Relaxed structures from a DFT study of interstitial H near the interface of GeO2 on Ge(001)

They can include metastable forms and reference structures, such as a clean host or a free molecule. Learned potentials proposed many of the starting structures, and made any amorphous part.

A periodic cell (Ge124H7O63, charge -1), relaxed in r2SCAN:
194
Lattice="11.3532 0 0 0 11.3532 0 0.4811 -0.3806 28.5721" pbc="T T T"
O 5.01 4.765 0.066
H 4.291 9.316 0.088
O 5.782 0.546 0.59
O 3.191 2.699 0.741
O 8.674 8.182 0.733
H 11.139 5.416 1.021
Ge 7.194 1.361 1.333
Ge 2.009 7.453 1.318
Ge 9.781 9.466 1.307
Ge 1.96 1.614 1.445
Ge 4.239 3.963 1.453
Ge 3.832 9.198 1.525
Ge 10.172 4.362 1.557
Ge 7.468 7.154 1.628
Ge 8.603 11.176 2.648
Ge 2.877 5.562 2.673
Ge 0.191 8.431 2.7
Ge 0.183 2.746 2.761
Ge 5.887 2.781 2.838
H 5.779 5.588 2.812
Ge 5.779 8.451 2.813
Ge 2.991 11.17 2.771
Ge 8.711 5.6 3.032
Ge 4.827 6.485 3.806
Ge 10.1 1.223 4.091
Ge 4.489 1.234 4.171
Ge 1.54 4.194 4.218
Ge 7.194 9.88 4.212
Ge 7.31 4.093 4.329
Ge 10.213 7.029 4.269
Ge 1.55 9.823 4.252
Ge 3.114 8.25 5.404
Ge 3.022 2.714 5.538
Ge 8.752 2.631 5.606
Ge 8.681 8.445 5.58
Ge 0.118 11.233 5.606
Ge 5.881 5.471 5.726
Ge 0.212 5.599 5.717
Ge 5.826 11.237 5.704
Ge 1.563 1.33 6.978
Ge 10.103 4.131 7.032
Ge 7.258 7.027 7.019
Ge 1.651 7.072 7.034
Ge 4.322 9.762 6.976
Ge 7.28 1.303 7.067
Ge 4.378 4.109 7.071
Ge 10.057 9.843 7.061
Ge 2.979 -0.103 8.389
Ge 0.179 2.734 8.449
Ge 8.663 5.579 8.412
Ge 0.144 8.398 8.444
Ge 5.807 8.427 8.428
Ge 8.66 -0.108 8.508
Ge 5.837 2.716 8.466
Ge 2.984 5.586 8.47
Ge 4.381 1.293 9.847
Ge 7.256 4.176 9.843
Ge 1.58 9.834 9.827
Ge 10.121 1.314 9.885
Ge 1.579 4.145 9.894
Ge 4.444 6.981 9.879
Ge 10.068 6.978 9.862
Ge 7.219 9.816 9.896
Ge 8.697 2.785 11.247
Ge 0.193 -0.132 11.277
Ge 5.763 -0.119 11.284
Ge 3.014 2.72 11.305
Ge 5.842 5.548 11.3
Ge 11.486 5.566 11.282
Ge 3.01 8.434 11.255
Ge 8.648 8.386 11.299
Ge 7.192 1.391 12.574
Ge 1.579 7.009 12.639
Ge 1.619 1.256 12.719
Ge 4.415 4.152 12.742
Ge 10.095 4.159 12.744
Ge 7.225 6.969 12.733
Ge 10.119 9.806 12.679
Ge 4.371 9.831 12.771
Ge 8.618 -0.037 13.885
Ge 5.846 2.721 14.149
Ge 11.561 2.682 14.085
Ge 2.957 5.604 14.089
Ge 11.574 8.385 14.13
Ge 8.671 5.6 14.165
Ge 5.771 8.367 14.153
Ge 2.983 -0.119 14.278
Ge 7.311 9.858 15.315
Ge 10.056 1.242 15.374
Ge 1.62 4.115 15.494
Ge 7.255 4.164 15.574
Ge 4.263 7.018 15.627
Ge 10.173 6.96 15.569
Ge 4.516 1.262 15.655
Ge 1.548 9.771 15.734
Ge 9.161 8.941 16.578
Ge 10.882 10.763 16.732
Ge 8.944 2.877 16.789
Ge 3.33 3.034 16.919
Ge 11.35 5.26 16.896
Ge 5.632 5.456 16.888
Ge 6.023 11.125 16.902
O 10.105 4.08 17.336
Ge 2.942 8.393 17.291
O 4.484 4.251 17.538
H 6.904 0.614 17.823
H 0.584 5.633 18.238
O 6.381 6.431 18.185
O 8.399 8.825 18.193
O 8.464 2.148 18.342
O 10.794 0.158 18.36
O 2.52 2.46 18.393
Ge 4.699 9.718 18.387
O 2.099 7.428 18.605
O 3.952 11.079 19.25
O 10.678 7.494 19.356
O 6.732 3.894 19.561
O 5.507 8.743 19.648
Ge 9.194 8.396 19.685
O 1.105 9.74 19.695
Ge 8.242 3.015 19.832
Ge 6.354 7.218 19.751
Ge 0.96 8.002 19.819
Ge 11.071 10.791 19.918
Ge 2.604 2.954 20.064
O 9.62 4.012 20.195
O 3.836 4.165 20.304
O 1.113 3.752 20.462
O 7.955 7.459 20.463
O 9.712 9.846 20.532
Ge 5.501 4.404 20.719
Ge 3.969 0.221 20.911
O 5.633 6.132 20.937
O 11.5 0.731 20.972
O 2.863 1.555 21.075
O 8.037 1.909 21.169
O 5.598 0.699 21.331
Ge 10.955 3.893 21.315
O 1.248 7.593 21.495
O 3.501 10.216 21.892
Ge 6.565 1.912 22.121
O 10.895 5.43 22.093
O 5.877 3.526 22.188
O 10.687 2.745 22.596
O 5.687 8.409 22.589
Ge 11.242 1.094 22.662
Ge 0.428 6.732 22.797
O 10.062 -0.017 23.25
Ge 4.419 9.493 23.184
O 3.4 2.839 23.629
O 10.447 7.562 23.623
O 1.293 0.981 23.698
O 7.708 6.423 23.712
O 6.969 1.529 23.756
Ge 6.119 7.178 23.791
O 1.712 6.248 23.888
H 3.924 3.544 24.029
O 4.675 6.143 23.972
O 3.223 8.624 24.111
O 5.019 10.832 24.137
Ge 2.096 2.238 24.618
Ge 9.241 6.726 24.622
Ge 3.187 6.936 24.567
O 7.92 10.352 24.601
Ge 6.556 0.092 24.655
Ge 9.515 -0.282 24.899
O 0.978 3.546 24.892
O 10.047 5.246 25.103
O 6.033 8.241 25.193
O 10.452 9.776 25.571
H 9.486 0.976 25.74
Ge 11.233 4.313 26.001
O 8.733 7.627 26.044
O 2.788 1.538 26.059
O 6.431 0.656 26.305
O 3.09 6.701 26.295
O 1.686 10.215 26.418
Ge 7.087 7.992 26.556
O 10.38 3.007 26.81
O 0.472 7.737 26.862
Ge 11.534 9.453 26.88
Ge 2.654 0.14 27.087
O 0.859 5.116 27.218
O 6.382 6.573 27.275
Ge 1.734 6.644 27.445
O 4.199 10.739 27.415
O 6.913 9.438 27.523
Ge 5.934 10.917 27.569
O 8.132 4.358 27.667
Ge 9.353 3.221 28.239
O 10.851 9.923 28.422
O 1.764 0.563 28.529
O 8.59 1.648 28.53
Ge 6.936 5.391 28.464

A periodic cell (Ge124H7O63, charge +1), relaxed in r2SCAN:
194
Lattice="11.3532 0 0 0 11.3532 0 0.4811 -0.3806 28.5721" pbc="T T T"
H 4.251 9.292 0.006
O 5.234 4.56 0.283
Ge 7.315 0.949 0.699
H 6.161 3.124 0.725
O 8.562 8.228 0.77
O 3.156 2.853 0.918
H 11.109 5.382 0.957
Ge 1.921 7.508 1.246
Ge 9.733 9.482 1.302
O 6.515 2.492 1.414
Ge 3.797 9.163 1.443
Ge 1.918 1.678 1.462
Ge 10.155 4.313 1.486
Ge 4.098 4.177 1.629
Ge 7.443 7.099 1.626
Ge 8.516 11.191 2.606
Ge 0.127 8.416 2.676
Ge 2.971 11.159 2.682
Ge 0.138 2.758 2.768
Ge 2.769 5.78 2.776
Ge 5.678 8.324 2.801
Ge 8.716 5.564 2.982
Ge 5.619 2.954 3.073
Ge 10.005 1.278 4.063
Ge 7.119 9.83 4.132
Ge 4.393 1.164 4.202
Ge 1.502 4.199 4.209
Ge 1.476 9.87 4.164
Ge 4.35 6.926 4.28
Ge 10.173 7.015 4.256
Ge 7.259 4.192 4.36
Ge 8.637 8.447 5.545
Ge 2.974 2.726 5.553
Ge 8.677 2.679 5.623
Ge 2.926 8.43 5.601
Ge 11.399 11.251 5.575
Ge 0.16 5.58 5.704
Ge 5.769 5.561 5.727
Ge 5.823 11.212 5.672
Ge 1.504 1.332 6.969
Ge 10.066 4.135 7.05
Ge 7.229 7.043 7.019
Ge 4.361 9.813 7.046
Ge 10.019 9.836 7.037
Ge 7.244 1.296 7.062
Ge 4.359 4.101 7.078
Ge 1.57 7.004 7.084
Ge 2.931 -0.087 8.399
Ge 8.627 5.585 8.414
Ge 8.639 -0.109 8.498
Ge 5.811 2.705 8.468
Ge 11.494 2.732 8.458
Ge 2.971 5.563 8.494
Ge 5.803 8.417 8.466
Ge 11.457 8.41 8.451
Ge 7.228 4.173 9.845
Ge 1.551 9.833 9.836
Ge 4.353 1.297 9.852
Ge 10.088 1.312 9.891
Ge 1.544 4.136 9.905
Ge 4.417 6.979 9.896
Ge 10.037 6.977 9.865
Ge 7.206 9.829 9.911
Ge 5.739 -0.115 11.29
Ge 11.518 -0.129 11.282
Ge 2.987 2.718 11.311
Ge 8.669 2.787 11.252
Ge 5.818 5.542 11.308
Ge 11.46 5.566 11.286
Ge 2.985 8.435 11.265
Ge 8.631 8.389 11.306
Ge 7.165 1.397 12.581
Ge 1.557 7.004 12.644
Ge 1.6 1.252 12.721
Ge 4.391 4.147 12.749
Ge 10.072 4.158 12.748
Ge 7.208 6.965 12.735
Ge 10.102 9.805 12.685
Ge 4.353 9.83 12.776
Ge 8.597 -0.036 13.879
Ge 11.548 2.684 14.082
Ge 2.938 5.601 14.094
Ge 11.558 8.384 14.129
Ge 5.819 2.719 14.158
Ge 8.654 5.599 14.171
Ge 5.756 8.364 14.153
Ge 2.966 -0.119 14.28
Ge 7.298 9.857 15.309
Ge 10.045 1.237 15.357
Ge 1.605 4.11 15.501
Ge 7.234 4.161 15.572
Ge 4.253 7.011 15.627
Ge 10.161 6.962 15.57
Ge 4.497 1.254 15.669
Ge 1.538 9.768 15.728
Ge 9.147 8.943 16.574
Ge 10.872 10.762 16.718
Ge 8.93 2.869 16.766
Ge 3.313 3.029 16.934
Ge 11.333 5.26 16.898
Ge 5.623 5.453 16.898
Ge 6.017 11.117 16.903
O 10.065 4.097 17.301
Ge 2.94 8.396 17.285
O 4.476 4.243 17.532
H 6.903 0.617 17.808
H 0.555 5.623 18.247
O 6.363 6.426 18.195
O 8.387 8.829 18.185
O 10.808 0.165 18.336
O 8.477 2.128 18.314
O 2.492 2.487 18.409
Ge 4.707 9.7 18.392
O 2.082 7.429 18.578
O 3.962 11.072 19.236
O 10.676 7.509 19.345
O 6.812 3.904 19.568
Ge 9.193 8.412 19.677
O 5.49 8.719 19.66
O 1.113 9.75 19.695
Ge 8.308 2.995 19.812
Ge 6.36 7.204 19.768
Ge 0.958 8.011 19.804
Ge 11.079 10.806 19.899
Ge 2.645 2.951 20.086
O 9.715 3.957 20.16
O 3.924 4.112 20.302
O 7.964 7.47 20.462
O 9.715 9.868 20.511
O 1.205 3.804 20.557
Ge 5.578 4.373 20.737
Ge 3.999 0.211 20.898
O 11.502 0.765 20.936
O 5.684 6.103 20.97
O 2.876 1.528 21.069
O 8.104 1.868 21.13
O 5.635 0.675 21.304
Ge 11.004 3.894 21.334
O 1.266 7.583 21.474
O 3.538 10.202 21.879
Ge 6.64 1.861 22.089
O 10.882 5.434 22.109
O 5.966 3.48 22.197
Ge 11.265 1.089 22.635
O 10.746 2.754 22.63
O 5.732 8.367 22.574
Ge 0.437 6.741 22.776
Ge 4.462 9.458 23.147
O 10.086 -0.036 23.205
O 3.511 2.715 23.579
O 10.467 7.586 23.615
O 1.299 0.941 23.699
O 7.099 1.414 23.695
O 7.741 6.382 23.722
Ge 6.145 7.128 23.768
H 4.001 3.465 23.937
O 1.704 6.262 23.897
O 4.689 6.106 23.956
O 3.261 8.608 24.091
O 5.104 10.757 24.127
Ge 3.21 6.92 24.533
Ge 6.656 0 24.606
Ge 2.184 2.171 24.567
Ge 9.28 6.72 24.599
O 8.035 10.267 24.673
Ge 9.612 -0.281 24.874
O 1.178 3.568 24.876
O 10.117 5.25 25.084
O 6.053 8.175 25.191
O 10.734 9.913 25.539
H 9.531 0.992 25.684
Ge 11.35 4.316 25.906
O 2.9 1.405 25.972
O 8.776 7.614 26.042
O 6.471 0.617 26.231
O 3.119 6.712 26.277
Ge 7.114 7.932 26.539
O 10.507 2.991 26.688
O 1.957 10.039 26.765
O 0.459 7.736 26.884
Ge 11.65 9.471 26.927
Ge 2.787 0.17 27.176
O 0.898 5.11 27.194
O 6.444 6.457 27.236
Ge 1.745 6.644 27.385
O 6.882 9.347 27.56
Ge 6.141 10.982 27.626
O 8.12 4.141 27.651
O 4.375 -0.281 27.82
Ge 9.477 3.092 28.101
O 8.921 1.406 28.209
Ge 7.047 5.313 28.423
O 10.821 9.917 28.417
O 1.776 0.778 28.476

A periodic cell (Ge124H7O63, net moment 1 μB), relaxed in r2SCAN:
194
Lattice="11.3532 0 0 0 11.3532 0 0.4811 -0.3806 28.5721" pbc="T T T"
H 4.36 9.285 0.08
O 5.303 4.511 0.161
O 5.814 0.505 0.575
O 8.576 8.239 0.806
O 3.34 2.748 0.887
H 11.161 5.437 1.031
Ge 7.142 1.465 1.288
Ge 2.034 7.456 1.311
Ge 9.739 9.505 1.323
Ge 2.026 1.646 1.415
Ge 10.211 4.354 1.54
Ge 3.878 9.183 1.509
Ge 7.454 7.098 1.661
H 3.976 4.824 2.135
Ge 8.582 11.267 2.639
Ge 0.236 2.76 2.747
Ge 5.789 2.919 2.742
Ge 0.186 8.423 2.68
Ge 3.072 11.193 2.727
Ge 2.955 5.714 2.852
Ge 5.752 8.366 2.87
Ge 8.748 5.584 3.031
Ge 4.516 1.308 4.134
Ge 10.094 1.291 4.082
Ge 1.576 4.205 4.21
Ge 1.529 9.903 4.163
Ge 7.204 9.894 4.162
Ge 7.236 4.153 4.288
Ge 4.413 6.984 4.348
Ge 10.216 7.051 4.269
Ge 3.042 2.735 5.548
Ge 0.12 -0.072 5.601
Ge 8.726 2.715 5.597
Ge 2.969 8.48 5.628
Ge 8.686 8.479 5.572
Ge 5.865 -0.068 5.652
Ge 0.215 5.6 5.689
Ge 5.838 5.56 5.717
Ge 1.579 1.357 6.982
Ge 10.114 4.163 7.041
Ge 7.281 7.05 7.019
Ge 4.417 9.873 7.045
Ge 7.304 1.331 7.055
Ge 4.411 4.125 7.075
Ge 1.615 7.026 7.086
Ge 10.077 9.866 7.05
Ge 2.986 -0.056 8.421
Ge 8.683 5.609 8.421
Ge 8.688 -0.08 8.502
Ge 5.864 2.733 8.469
Ge 0.192 2.756 8.453
Ge 3.022 5.585 8.493
Ge 0.152 8.432 8.461
Ge 5.852 8.443 8.452
Ge 7.276 4.2 9.847
Ge 1.598 9.858 9.844
Ge 4.407 1.329 9.865
Ge 10.136 1.342 9.892
Ge 1.589 4.163 9.907
Ge 4.459 7.011 9.892
Ge 10.082 7.003 9.876
Ge 7.249 9.853 9.908
Ge 0.206 -0.105 11.287
Ge 5.784 -0.093 11.297
Ge 3.029 2.745 11.321
Ge 8.713 2.812 11.256
Ge 5.859 5.571 11.306
Ge 11.503 5.589 11.295
Ge 8.671 8.416 11.313
Ge 3.027 8.459 11.272
Ge 7.211 1.418 12.585
Ge 1.636 1.277 12.73
Ge 1.596 7.031 12.652
Ge 7.244 6.991 12.739
Ge 10.139 9.832 12.694
Ge 4.433 4.178 12.753
Ge 10.111 4.182 12.756
Ge 4.391 9.855 12.783
Ge 8.636 -0.012 13.895
Ge 11.578 2.704 14.095
Ge 2.973 5.624 14.099
Ge 0.237 8.406 14.142
Ge 5.861 2.743 14.159
Ge 8.687 5.623 14.175
Ge 5.79 8.387 14.162
Ge 2.999 -0.097 14.289
Ge 7.328 9.88 15.32
Ge 10.074 1.263 15.382
Ge 1.635 4.137 15.504
Ge 7.27 4.184 15.582
Ge 4.28 7.036 15.635
Ge 10.188 6.982 15.581
Ge 4.531 1.282 15.667
Ge 1.563 9.793 15.744
Ge 9.174 8.964 16.588
Ge 10.897 10.786 16.744
Ge 8.957 2.894 16.796
Ge 6.038 -0.213 16.909
Ge 3.341 3.053 16.93
Ge 11.361 5.279 16.909
Ge 5.646 5.472 16.898
O 10.114 4.1 17.341
Ge 2.957 8.412 17.298
O 4.495 4.27 17.547
H 6.919 0.63 17.828
O 6.397 6.44 18.196
O 8.405 8.848 18.197
O 8.473 2.151 18.339
H 0.597 5.649 18.25
O 10.814 0.18 18.37
O 2.521 2.483 18.398
Ge 4.718 9.728 18.392
O 2.107 7.448 18.605
O 3.972 11.094 19.247
O 10.686 7.519 19.345
O 6.752 3.895 19.565
Ge 9.203 8.417 19.688
O 5.515 8.75 19.655
O 1.118 9.759 19.707
Ge 8.255 3.005 19.837
Ge 6.368 7.228 19.761
Ge 0.966 8.021 19.819
Ge 11.082 10.809 19.928
Ge 2.617 2.961 20.074
O 9.647 3.983 20.194
O 3.858 4.161 20.316
O 1.139 3.769 20.498
O 7.969 7.476 20.47
O 9.722 9.864 20.537
Ge 5.523 4.407 20.723
Ge 3.976 0.224 20.912
O 5.657 6.134 20.949
O 11.498 0.749 20.988
O 2.862 1.551 21.072
O 8.044 1.901 21.174
Ge 10.969 3.889 21.329
O 5.6 0.697 21.353
O 1.241 7.602 21.496
O 3.503 10.213 21.884
Ge 6.574 1.914 22.127
O 10.878 5.437 22.083
O 5.899 3.533 22.195
O 10.717 2.758 22.632
O 5.682 8.394 22.577
Ge 11.246 1.096 22.681
Ge 0.409 6.739 22.787
Ge 4.418 9.482 23.172
O 10.066 -0.017 23.266
O 3.452 2.796 23.604
O 10.422 7.56 23.617
O 1.295 0.971 23.726
O 7.693 6.384 23.696
O 6.971 1.525 23.765
Ge 6.103 7.141 23.757
H 3.888 3.601 23.908
O 4.647 6.115 23.944
O 1.683 6.257 23.892
O 3.218 8.617 24.102
O 5.013 10.808 24.147
Ge 3.173 6.93 24.546
Ge 6.548 0.084 24.648
Ge 2.136 2.233 24.596
Ge 9.229 6.693 24.601
O 7.907 10.338 24.604
Ge 9.504 -0.299 24.905
O 1.079 3.582 24.9
O 10.072 5.22 25.057
O 6.005 8.181 25.178
O 10.425 9.745 25.579
H 9.474 0.949 25.762
O 2.853 1.527 26.039
Ge 11.263 4.308 25.965
O 8.708 7.561 26.043
O 6.401 0.643 26.302
O 3.089 6.691 26.281
O 1.661 10.221 26.419
Ge 7.061 7.944 26.534
O 10.447 2.973 26.772
O 0.471 7.736 26.895
Ge 11.514 9.447 26.884
Ge 2.658 0.128 27.063
O 0.84 5.119 27.218
O 6.351 6.535 27.294
Ge 1.737 6.633 27.435
O 6.898 9.398 27.491
O 4.188 10.724 27.453
O 8.311 4.467 27.597
Ge 5.934 10.882 27.557
Ge 9.421 3.226 28.192
Ge 4.067 3.749 28.298
Ge 7.027 5.354 28.419
O 10.831 9.921 28.426
O 1.794 0.658 28.487
O 8.552 1.708 28.473

A periodic cell (Ge124H7O63, charge -1), relaxed in r2SCAN:
194
Lattice="11.3532 0 0 0 11.3532 0 0.4811 -0.3806 28.5721" pbc="T T T"
O 8.184 1.946 0.006
O 4.747 5.088 0.111
H 4.354 9.267 0.079
Ge 4.514 3.255 0.19
O 5.898 0.407 0.684
O 8.545 8.224 0.797
O 2.827 3.183 0.98
H 11.083 5.433 1.016
Ge 2.073 7.401 1.32
Ge 9.76 9.439 1.326
Ge 7.247 1.359 1.421
Ge 1.882 1.75 1.426
Ge 3.84 9.21 1.503
Ge 10.112 4.39 1.565
Ge 7.381 7.126 1.655
H 4.089 4.78 2.337
Ge 5.773 2.932 2.583
Ge 0.205 8.372 2.658
Ge 8.636 11.162 2.686
Ge 3.023 11.26 2.679
Ge 0.106 2.771 2.783
Ge 2.969 5.662 2.852
Ge 5.7 8.393 2.889
Ge 8.665 5.621 3.049
Ge 4.522 1.348 4.068
Ge 10.034 1.281 4.13
Ge 1.501 9.928 4.128
Ge 7.152 4.135 4.241
Ge 1.524 4.211 4.196
Ge 7.178 9.879 4.191
Ge 10.178 7.061 4.267
Ge 4.348 7.002 4.356
Ge 3.018 2.739 5.505
Ge 0.101 -0.067 5.602
Ge 5.822 -0.037 5.623
Ge 8.646 2.734 5.585
Ge 2.929 8.516 5.622
Ge 8.655 8.474 5.588
Ge 0.172 5.601 5.682
Ge 5.792 5.567 5.692
Ge 1.574 1.36 6.965
Ge 10.07 4.155 7.026
Ge 7.252 7.029 7.014
Ge 4.395 9.892 7.03
Ge 7.254 1.34 7.053
Ge 4.37 4.133 7.054
Ge 1.575 7.041 7.069
Ge 10.05 9.872 7.05
Ge 2.968 -0.049 8.418
Ge 0.168 2.755 8.428
Ge 8.655 5.601 8.42
Ge 5.824 8.444 8.431
Ge 8.654 -0.069 8.49
Ge 5.82 2.744 8.461
Ge 2.986 5.595 8.473
Ge 11.474 8.436 8.458
Ge 7.244 4.199 9.843
Ge 1.575 9.86 9.835
Ge 4.378 1.338 9.864
Ge 10.113 1.346 9.877
Ge 1.558 4.168 9.889
Ge 4.432 7.015 9.875
Ge 10.053 7.003 9.87
Ge 7.221 9.854 9.893
Ge 8.689 2.811 11.246
Ge 5.761 -0.09 11.286
Ge 11.534 -0.101 11.276
Ge 2.998 2.754 11.312
Ge 5.832 5.577 11.296
Ge 11.477 5.59 11.286
Ge 8.644 8.42 11.303
Ge 3.004 8.46 11.262
Ge 7.193 1.415 12.576
Ge 1.576 7.028 12.643
Ge 1.61 1.282 12.72
Ge 4.409 4.181 12.744
Ge 10.088 4.182 12.747
Ge 7.22 6.993 12.73
Ge 10.116 9.833 12.684
Ge 4.37 9.856 12.771
Ge 8.615 -0.013 13.891
Ge 5.843 2.744 14.145
Ge 11.555 2.706 14.089
Ge 2.953 5.625 14.097
Ge 11.571 8.406 14.129
Ge 8.665 5.623 14.166
Ge 5.771 8.391 14.153
Ge 2.979 -0.094 14.275
Ge 7.309 9.879 15.32
Ge 10.054 1.263 15.378
Ge 1.618 4.133 15.503
Ge 7.251 4.182 15.575
Ge 4.267 7.039 15.627
Ge 10.171 6.98 15.569
Ge 4.515 1.282 15.653
Ge 1.549 9.794 15.73
Ge 9.16 8.959 16.58
Ge 10.881 10.781 16.731
Ge 8.939 2.894 16.793
Ge 6.02 -0.209 16.907
Ge 3.333 3.049 16.923
Ge 11.344 5.28 16.9
Ge 5.632 5.473 16.892
O 10.093 4.104 17.334
Ge 2.949 8.418 17.283
O 4.48 4.273 17.541
H 6.902 0.639 17.821
H 0.575 5.648 18.244
O 6.391 6.431 18.195
O 8.404 8.838 18.197
O 8.469 2.157 18.345
O 10.795 0.169 18.36
O 2.546 2.455 18.4
Ge 4.705 9.729 18.396
O 2.097 7.443 18.581
O 3.961 11.081 19.273
O 10.685 7.505 19.358
O 6.745 3.893 19.576
O 5.508 8.741 19.647
Ge 9.2 8.405 19.687
O 1.11 9.752 19.693
Ge 8.256 3.016 19.841
Ge 6.36 7.218 19.761
Ge 0.971 8.013 19.808
Ge 11.074 10.8 19.916
Ge 2.624 2.952 20.071
O 9.636 4.015 20.193
O 3.857 4.16 20.318
O 1.129 3.753 20.445
O 7.963 7.466 20.465
O 9.717 9.855 20.534
Ge 5.52 4.399 20.741
Ge 3.988 0.225 20.933
O 11.497 0.742 20.969
O 5.653 6.128 20.953
O 2.876 1.557 21.087
O 8.061 1.91 21.18
O 5.619 0.706 21.341
Ge 10.976 3.899 21.307
O 1.291 7.59 21.473
O 3.524 10.229 21.925
Ge 6.595 1.906 22.142
O 10.926 5.439 22.08
O 5.9 3.519 22.209
O 10.713 2.761 22.595
O 5.705 8.405 22.566
Ge 11.244 1.103 22.66
Ge 0.478 6.73 22.779
Ge 4.459 9.494 23.2
O 10.05 0.018 23.263
O 3.362 2.886 23.625
O 10.505 7.572 23.602
O 1.304 0.967 23.68
O 7.754 6.438 23.695
O 7.009 1.514 23.773
Ge 6.159 7.184 23.773
O 1.765 6.231 23.859
H 3.894 3.574 24.043
O 4.721 6.144 23.979
O 3.263 8.62 24.128
O 5.073 10.827 24.153
Ge 2.093 2.218 24.617
Ge 9.29 6.751 24.598
Ge 3.226 6.927 24.566
Ge 6.606 0.084 24.693
O 7.98 10.352 24.665
Ge 9.577 -0.272 24.932
O 0.93 3.471 24.945
O 10.07 5.269 25.112
O 6.09 8.278 25.148
O 10.607 9.82 25.534
H 9.553 0.975 25.792
O 2.851 1.456 25.993
Ge 11.213 4.304 26.034
O 8.811 7.705 25.993
O 6.468 0.662 26.337
O 3.108 6.668 26.288
Ge 7.157 8.037 26.505
O 1.796 10.093 26.565
O 10.277 3.055 26.83
O 0.48 7.688 26.897
Ge 11.573 9.41 26.91
Ge 2.687 0.127 27.11
O 0.884 5.076 27.228
O 6.484 6.578 27.152
Ge 1.766 6.601 27.456
O 6.949 9.442 27.505
O 4.249 10.827 27.546
Ge 5.999 10.934 27.626
O 7.894 4.19 27.793
Ge 9.271 3.2 28.282
Ge 6.81 5.436 28.447
O 10.808 9.874 28.415
O 1.756 0.691 28.473
